Relaxed structures from a DFT study of an adatom of N on free-standing monolayer 1T-PtS2

They can include metastable forms and reference structures, such as a clean host or a free molecule. Learned potentials proposed many of the starting structures, and made any amorphous part.

A slab (NPt25S50, net moment 1 μB), relaxed in rev-vdW-DF2:
76
Lattice="17.756 0 0 -8.878 15.3771 0 0 0 18" pbc="T T F"
S 8.87 1.043 7.426
S 12.423 1.031 7.419
S 10.622 4.116 7.422
S 14.186 4.106 7.405
S -1.762 7.169 7.439
S 12.406 7.179 7.419
S 1.793 13.321 7.448
S 5.292 1.031 7.528
S 15.989 1.021 7.503
S 0.027 4.081 7.524
S 7.066 4.108 7.49
S 1.79 7.164 7.493
S 5.321 7.178 7.512
S 8.847 7.201 7.489
S 0.021 10.243 7.456
S 3.57 10.249 7.495
S -3.542 10.254 7.456
S 10.627 10.252 7.491
S -1.768 13.321 7.459
S 5.36 13.318 7.532
S 3.521 4.063 7.561
S 7.118 10.294 7.558
S -5.308 13.331 7.581
S 1.726 0.948 7.751
S 8.921 13.421 7.755
Pt 7.121 0.003 8.699
Pt 10.649 0.008 8.673
Pt 14.17 0.015 8.726
Pt 8.869 3.083 8.693
Pt 12.408 3.088 8.657
Pt 15.945 3.108 8.71
Pt -0.001 6.152 8.725
Pt 7.094 6.154 8.748
Pt 10.641 6.156 8.687
Pt 14.194 6.155 8.662
Pt -1.763 9.216 8.691
Pt 1.784 9.223 8.724
Pt 12.436 9.211 8.691
Pt -3.508 12.279 8.746
Pt 0.018 12.298 8.696
Pt 3.553 12.303 8.733
Pt 5.319 3.065 8.777
Pt 3.548 6.145 8.761
Pt 5.33 9.231 8.761
Pt 8.88 9.234 8.771
Pt 1.755 3.069 8.854
Pt -7.042 12.285 8.863
Pt 7.102 12.321 8.851
Pt -5.272 15.34 8.883
Pt 17.633 0.075 9.008
S 10.65 2.057 9.915
S 14.157 2.085 9.932
S 12.422 5.13 9.907
S -1.812 5.155 9.941
S -3.545 8.187 9.922
S 0.015 14.356 9.927
S 7.13 2.04 9.971
S 5.328 5.12 10.007
S 8.887 5.121 9.957
S 1.76 5.159 10.017
S -0.004 8.204 9.955
S 3.548 8.202 9.987
S 7.102 8.196 10.01
S 10.677 8.185 9.959
S -5.244 11.194 10.006
S -1.73 11.25 9.955
S 1.773 11.278 9.959
S 5.297 11.271 10.018
S -3.433 14.318 10.022
S 3.514 14.369 9.953
S 3.57 2.05 10.094
S -0.116 2.196 10.101
S 8.897 11.255 10.076
S 6.937 14.373 10.112
S -6.644 14.014 10.419
N -7.867 14.988 10.595

A slab (NPt25S50, charge -1), relaxed in rev-vdW-DF2:
76
Lattice="17.756 0 0 -8.878 15.3771 0 0 0 18" pbc="T T F"
S 5.355 1.044 7.353
S 12.441 1.047 7.435
S 1.846 1.066 7.356
S 8.882 1.051 7.377
S 3.582 4.116 7.353
S 7.141 4.123 7.392
S -1.802 7.15 7.428
S 1.756 7.153 7.384
S 5.351 7.167 7.378
S -3.587 10.241 7.428
S -0.037 10.23 7.384
S 3.526 10.216 7.369
S 7.128 10.25 7.437
S -5.364 13.317 7.45
S -1.805 13.322 7.383
S 1.732 13.322 7.368
S 5.248 13.281 7.378
S -0.027 4.073 7.45
S 10.687 4.107 7.46
S 14.219 4.052 7.497
S 8.9 7.203 7.461
S 12.419 7.17 7.468
S 10.618 10.287 7.497
S 16.032 0.929 7.615
S 8.821 13.42 7.615
Pt 3.59 0.017 8.638
Pt 7.108 0.004 8.617
Pt 1.81 3.101 8.638
Pt 5.351 3.089 8.609
Pt 3.557 6.154 8.618
Pt 1.748 9.205 8.624
Pt 5.31 9.218 8.632
Pt -0.032 12.288 8.623
Pt 3.485 12.264 8.623
Pt 1.76 15.367 8.63
Pt 12.44 3.049 8.726
Pt 8.89 3.079 8.66
Pt -0.01 6.137 8.662
Pt 14.199 6.131 8.702
Pt 7.111 6.16 8.661
Pt 10.657 6.153 8.717
Pt -1.799 9.213 8.656
Pt 8.861 9.249 8.727
Pt 12.41 9.231 8.702
Pt -3.569 12.3 8.662
Pt 6.986 12.324 8.698
Pt 5.289 15.266 8.699
Pt 15.993 3.036 8.756
Pt 10.626 12.332 8.755
Pt 0.126 0.072 8.863
S 7.104 2.046 9.869
S 10.637 2.015 9.916
S 3.593 2.074 9.857
S -1.77 5.127 9.944
S 1.795 5.145 9.888
S 5.324 5.129 9.87
S 8.87 5.121 9.931
S -3.559 8.197 9.926
S -0.014 8.195 9.89
S 3.527 8.194 9.869
S 7.064 8.204 9.918
S 1.722 11.246 9.875
S 5.233 11.239 9.888
S -5.323 11.281 9.944
S -1.788 11.268 9.89
N 6.471 13.988 9.873
S -0.018 14.335 9.868
S 3.471 14.29 9.887
S -3.524 14.359 9.888
S 14.205 1.957 9.973
S 0.101 2.154 9.996
S 12.434 5.112 9.969
S 10.645 8.212 9.97
S 8.797 11.324 9.974
S -6.962 14.386 9.996
S 7.695 14.693 10.647
